Computed values

* otherwise clean Si(001)-2×1, reaction F* + H* → HF(g) (recombinative desorption) at the two atoms of one dimer (Si-F and Ge-H), in-plane supercell area of 2.36 nm²: r2SCAN+rVV10 TS bond length of the new F-H bond 1.10 angstrom, TS bond length of the scissile Ge-H bond 1.98 angstrom, TS bond length of the scissile Si-F bond 1.91 angstrom, lower limit for the imaginary reaction-coordinate frequency of the activated complex 545 cm^-1
* reaction Si2* → 2 Si* on Si-terminated Mo3Si(110): r2SCAN+rVV10//rev-vdW-DF2 (remark: not checked against measurements) ΔE_rxn (species adsorbed separately) 0.06 eV
* HgHf2 (space group I4/mmm), at the r2SCAN equilibrium geometry: r2SCAN + Boltzmann transport with a constant relaxation time (remark: this method missed its lab check on Hall coefficients for a constant mean free path; the lattice has imaginary phonons at 295 K in one or more functionals; the mean Hall coefficient's sign depends on the scattering that is assumed) initial slope dρ_H/dB of the ordinary Hall resistivity for B ∥ a at 295 K (negative if electron-like) -0.993 ×10⁻¹⁰ m³/C, ordinary Hall coefficient R0 in the low-field limit (T = 295 K, H ∥ c, negative for electrons) 0.792 ×10⁻¹⁰ m³/C, ordinary Hall coefficient R0 in the weak-field limit at 295 K, averaged over directions (negative for electron-like carriers) -0.398 ×10⁻¹⁰ m³/C
* freestanding (210) film of orthorhombic TiO2 (brookite, space group Pbca) with a thickness of 3 cation layers, indexing cell: 9.2 × 5.4 × 5.1 Å, adsorbates: none: LDA on r2SCAN+rVV10 geometries (remark: not checked against measurements) specific surface energy (mean of both faces) 0.94 J/m^2, magnitude of the vacuum potential step across the slab 0.00 eV
* amorphous Al2O3 with 7.2×10¹⁴ OH/cm², reaction [C6H6N]* + MoOF4 → F* + [C6H6N]MoOF3 at a full inhibitor layer of aniline (bound by aniline + OH* → C6H6N* + H2O; 4.5 per nm²), at a gas pressure of 10 Pa, in a 1.11 nm² simulation cell: transition-state theory on HSE06-D3(BJ)//r2SCAN+rVV10 (remark: not checked against measurements; from a constrained structure, not a true saddle; in the adsorbed product the ligand only bridges to the surface; one patch of a glass that a learned potential made; the slab has a lower form; the top may be a constrained point on the way into the layer; with estimated vibrations) decadic logarithm of the reverse reaction rate constant, k in s⁻¹, at 400 °C 3.1
* CH3CO(ads) → CH2CO(ads) + H(ads) on the W(110) surface: RPBE//rev-vdW-DF2 (remark: not checked against measurements) ΔE_rxn (species adsorbed separately) -0.14 eV
* a-GaZnO (Ga:Zn = 5:1), O atom (bonded to 1 Ga and 2 Zn; 3.15 Å from the defect) at an O vacancy holding two H (charge +2; as one H on metal and a hydroxyl; the missing O was bonded to 3 Ga; nearest metals Ga at 1.8 Å, Ga at 1.9 Å, Ga at 2.2 Å, Ga at 3.4 Å and Ga at 3.7 Å): LAK on r2SCAN geometries (remark: such values missed their lab check; a learned potential made the glass) NQCC C_Q for ¹⁷O 4.43 MHz
* B2H6 adsorbed on dehydrated a-SiO2 with strained, exposed Si sites and a free OH density of 1.4 nm⁻², intact molecule, surface coverage 0.69 nm^-2: r2SCAN+rVV10 (remark: this method missed its lab check; one small patch, and a learned potential made the glass; the surface is metastable, as it has a lower form) E_slab+ads − E_slab − E_ads,free -0.38 eV
* B-Ta2O5, interstitial chromium atom (Cr_i): G0W0 from r2SCAN + r2SCAN relaxation energies (remark: a lower state may be missing; less sure for a partly filled d or f shell; an unsure finite-size correction; the carriers may be the host's own; a charge may not be stable; the host's gap is unsure; not converged with the cell's size; not checked against measurements) (5+/6+) defect level above the top of the valence band 0.45 eV
* gas-phase dissociation In(vinyl)2 → In(vinyl) + C2H3: r2SCAN-D4//ωB97X-D3(BJ) (remark: not checked against measurements) bond cleavage energy at 0 K 1.36 eV
* surface reaction SiClI* → SiI* + Cl* on the Si-terminated MnP-type RhSi(011) surface (axes b < a < c): optB88-vdW//rev-vdW-DF2 (remark: the same calculation in rev-vdW-DF2 missed its lab check) forward activation barrier from the adsorbed reactant 0.35 eV
* reaction Rh(acac)(cod)* + H* → Rh(cod)* + Hacac* on Rh(111) precovered with 10.2 H per nm², 1.57 nm² cell, Hacac: acetylacetone (enol), acac: acetylacetonate, cod: 1,5-cyclooctadiene: rev-vdW-DF2 (remark: this method missed its lab check on clean surfaces' barriers; the barrier may be too low, as DFT didn't follow the whole path; DFT didn't follow the whole path) barrier height from the separately adsorbed reactants 1.26 eV
* surface reaction CH3C(CH2)NCCHN* → CH2C(CH2)NCCHN* + H* on the Ni-terminated δ-Ni2Si(100) surface (axes b < a < c): harmonic transition-state theory on rev-vdW-DF2 (remark: this method missed its lab check on barriers) log10 k_fwd (s⁻¹) at 200 °C 6.0, log10 k_fwd (s⁻¹) at 300 °C 7.2, log10 k_fwd (s⁻¹) at 400 °C 8.0, lg(k_rev/s⁻¹) at 300 °C, site-normalised, unit coverages 8.6
* the gas-phase reaction Al(EtCp)3 → Al(EtCp)2 + EtCp: a collision-limit estimate on ωB97M(2)//PBE0-D3(BJ) (remark: not checked against measurements) upper-bound log10 k(p→∞) at 200 °C, with k in s⁻¹ -9.4, upper-bound log10 k(p→∞) at 300 °C, with k in s⁻¹ -4.0, upper-bound log10 k(p→∞) at 400 °C, with k in s⁻¹ -0.3
* CH3C(CH)O adsorbed on N/Ti-terminated TiN(100): rev-vdW-DF2 (remark: this method missed its lab check) formation energy relative to CH4(g), H2O(g) and H2(g) 2.55 eV
* hydroxylated monoclinic ZrO2(-111) with 4.5 bridging OH nm⁻², reaction OH* + aniline → NHPh* + H2O, A = 1.33 nm² per cell: rev-vdW-DF2//r2SCAN+rVV10 (remark: r2SCAN+rVV10 missed its lab check on barriers; includes a rearrangement of the surface) ΔE‡ (from the adsorbed state) 0.50 eV
* amorphous InGaZnO_x (In/Ga/Zn molar ratio 1/3/2), O atom (bonded to 1 In and 2 Ga; 3.02 Å from the defect) at an O vacancy holding one H (charge +1; as H on metal; the missing O was bonded to 2 In, 1 Ga and 1 Zn; nearest metals Ga at 1.7 Å, In at 2.1 Å, In at 2.6 Å, Zn at 2.6 Å and Ga at 3.7 Å): LAK on r2SCAN geometries (remark: such values missed their lab check; a learned potential made the glass) NQCC C_Q for ¹⁷O 3.69 MHz
* Ru(0001) precovered with 1/4 ML O in hcp hollow sites (2×2) after adsorption of 4.0 F atoms per nm², reaction F(g) → F(surface), surface area of 1.01 nm² per cell: r2SCAN+rVV10 (remark: this method missed its lab check) mean energy change of the reaction on going from zero to this coverage -4.04 eV
* Nb2N (space group P-31m), interstitial cobalt atom (Co_i): r2SCAN (remark: not checked against measurements) solution energy of Co relative to bulk Co 3.51 eV
* ZrCl4 adsorbed on fluorinated rutile SnO2(110), with 4.7 terminal F and 4.7 bridging F per nm², coverage 0.78 per nm², intact: HSE06-D3//r2SCAN+rVV10 (remark: not checked against measurements; partly dissociated, with a bond stretched by over 18%; depends on the slab's thickness; a bond of the surface opens) E_slab+ads − E_slab − E_ads,free -1.47 eV
* glassy As2Se3, reaction As-As + H2O → As-OH + H-As of one molecule with one As-As bond, at one 2.57 Å bond picked for a low transition state and for a low product, with the attacked As bonded to 2 Se and 1 As, and the leaving As to 2 Se and 1 As at angles of 97° and 98° to the bond, with the molecule beside it, before it reacts: r2SCAN+rVV10 (remark: a learned potential made the glass) distance between the attacked and leaving As atoms 2.56 angstrom, As–O_mol distance at the attacked As 5.18 angstrom, separation of the migrating hydrogen from the molecule-derived oxygen 0.97 angstrom, leaving As–transferred H separation 5.87 angstrom
* Ge (space group Fd-3m), substitutional C on the Ge site at the (111) intrinsic stacking fault, net charge 0 e: HSE06 on r2SCAN geometries (VASP) (remark: not checked against measurements) segregation energy at the site closest to the fault plane (negative = bound) 0.027 eV, ΔE_seg (most favorable site near the fault, negative = segregation favored) -0.008 eV
* HCl adsorbed on Mo(110) with an Cl precoverage of 8.9 nm⁻², in-plane cell area 1.12 nm²: RPBE//rev-vdW-DF2 (remark: the same calculation in rev-vdW-DF2 missed its lab check on clean surfaces; an adsorbed state may be short-lived; it binds differently on the clean surface) change in adsorption energy relative to the clean surface (positive = weaker binding) 0.02 eV
* amorphous HfO2 with 6.7×10¹⁴ OH/cm², tetrakis(dimethylamido)hafnium adsorbed on a full inhibitor layer of benzenethiol (bound by PhSH + OH* → C6H5S* + H2O; 4.2 per nm²), less one molecule per cell,, A = 1.19 nm² per cell: r2SCAN+rVV10 (remark: not checked against measurements; one patch of a glass that a learned potential made) energy of molecular adsorption, with negative values meaning bound -0.89 eV
* calcium- and hafnium-codoped wurtzite GaN, with 16.7% and 16.7% of cation sites occupied, respectively, (0001) film, +2% epitaxial strain, one Ga32Ca8Hf8N48 SQS supercell, single-domain state: r2SCAN+rVV10 electronic (clamped-ion) part of the piezoelectric coefficient e33 -0.69 C/m², relaxed-ion minus clamped-ion piezoelectric constant e33 2.59 C/m², clamped-ion C33 339 GPa
* ferroelectric NbLiO3, interstitial aluminum atom (Al_i): r2SCAN (remark: this charge state isn't settled) shortest Al–O separation, defect charge +2 1.88 angstrom
* a-SiCN:H with 39 at.% H (modeled as Si36N22C28H54), reaction Si-CH3 + H2O → Si-OH + CH4 of one molecule with one Si-CH3 bond, at one 1.86 Å Si–C linkage selected for a low-energy saddle point, target Si bonded to 3 N and 1 C, leaving C to 3 H and 1 Si, with Si–C–X angles of 109°, 112° and 113°: PBE0-D3(BJ) on r2SCAN+rVV10 geometries (remark: not checked against measurements; the glass is a bond-switching model) energy of the pre-reaction complex relative to the gas-phase molecule and the bare glass -0.35 eV
* Ag_3 cluster on H-terminated 4H-SiC(0001) (one H per top-layer Si atom), lowest-energy geometry found, no chemical reaction with the support: rev-vdW-DF2 (remark: the same calculation in r2SCAN+rVV10 missed its lab check) average adatom–adatom binding energy per atom of the cluster, isolated-adatom reference (positive = attractive) 0.87 eV, energy to remove one atom from the cluster as an isolated adatom 0.88 eV, formation energy per atom with respect to bulk metal 1.64 eV, binding energy per atom relative to free atoms (positive = bound) 1.12 eV
* P + Br system (two neutral atoms in free space), most stable electronic state found within the spin-unrestricted approach: scalar-relativistic r2SCAN net number of unpaired spins at a separation of 0.2 Å 0.00, net number of unpaired spins at a separation of 0.25 Å 4, net number of unpaired spins at a separation of 0.3 Å 4, net number of unpaired spins at a separation of 0.35 Å 4, net number of unpaired spins at a separation of 0.4 Å 4, net number of unpaired spins at a separation of 0.45 Å 4
* IrCaSi3 (space group I4mm), at the r2SCAN equilibrium geometry: HSE06 + Boltzmann transport with a constant mean free path (remark: not checked against measurements) transverse Lorentz-force magnetoresistance Δρ/ρ (mean over three axes, B × MFP = 100 T nm) 1.3 %, transverse Lorentz-force magnetoresistance Δρ/ρ (mean over three axes, B × MFP = 1000 T nm) 32 %, orbital LMR at B × MFP = 100 T nm (mean of three axes) 0.43 %, orbital LMR at B × MFP = 1000 T nm (mean of three axes) 13 %
* (2×1)-reconstructed Si(100) surface with each dimer atom capped by one H, C atom (in C2HF3O2; bonded to 2 O and C, and to Si of the surface) of reacted CF3COOH (inserted into a surface Si-Si bond), surface coverage 0.85 nm⁻²: r2SCAN ΔSCF on r2SCAN+rVV10 geometries (remark: other products may be lower) binding energy Eb of the carbon 1s level with respect to the vacuum level of the surface without adsorbates (calibrated to one measured line) 292.52 eV
* AlRu (space group Pm-3m), gold on the ruthenium site (AuRu): r2SCAN (remark: not checked against measurements) Au impurity formation energy, referenced to bulk Au and bulk Ru -0.23 eV